Compound & Symmetry & Method & Result \\
\hline
francium neptunium fluoride Fr₃NpF₆ & C2/m & r2SCAN & calculated smallest valence-to-conduction band separation at the same k-point 0.53 eV; calculated energy gap including spin-orbit interaction 0.21 eV \\
FeAl5 & Pmma & r2SCAN & Vzz at the Fe nucleus 3.08 ×10²¹ V/m²; Fe quadrupolar asymmetry parameter ηQ 0.20 \\
Sr₂YMg₉ intermetallic & R3̄m & r2SCAN & dNN(Mg–Mg) 3.00 Å; shortest Sr–Mg distance 3.60 Å; shortest Y–Mg distance 3.60 Å \\
C16H13FN2O6 & P21 & r2SCAN + SOC & spin splitting ΔEVB 0.00 meV; CB spin splitting 0.00 meV \\
K₂SnTeO₆ & R3 & r2SCAN & shortest Te–O distance 1.94 Å; shortest Sn–O distance 2.07 Å; shortest K–O distance 2.59 Å \\
Pr3CCl5 & C2/c & r2SCAN+rVV10 & shortest Pr–C distance 2.32 Å; shortest Pr–Cl distance 2.81 Å \\
C4H3KN2O2S & P2/c & r2SCAN+rVV10 & number of electrons in occupied 3p states per K atom 6.0; DOS-weighted average of E − E_VBM over occupied K 3p states -12.39 eV; number of electrons in occupied 2p states per C atom 2.3; DOS-weighted average of E − E_VBM over occupied C 2p states -6.08 eV; number of electrons in occupied 2p states per O atom 4.7; DOS-weighted average of E − E_VBM over occupied O 2p states -3.62 eV \\
Sc8RuSn2 & Immm & r2SCAN & average atomic basin volume of scandium from Bader analysis 14.8 Å^3; average atomic basin volume of ruthenium from Bader analysis 41.3 Å^3; average atomic basin volume of tin from Bader analysis 42.5 Å^3 \\
potassium hafnium titanium oxide K₂HfTiO₅ & Cmc2₁ & r2SCAN & V/N 15.1 Å3/atom \\
BaPdZnSi2 & I-4m2 & r2SCAN & ρ × λ (worst axis) 15.4 ×10⁻¹⁶ Ω m² \\
Cu3NiF6 & C2/m & r2SCAN+U & maximum integrated spin magnetization within an atomic sphere 1.73 Bohr magnetons \\
TaPd₇Pt₄ intermetallic & P1̄ & r2SCAN & number of electrons in occupied 5d states per Ta atom 3.6; EF-referenced center of mass of the occupied Ta 5d partial DOS -3.67 eV; number of electrons in occupied 4d states per Pd atom 9.3; EF-referenced center of mass of the occupied Pd 4d partial DOS -2.84 eV; number of electrons in occupied 5d states per Pt atom 9.0; EF-referenced center of mass of the occupied Pt 5d partial DOS -3.22 eV \\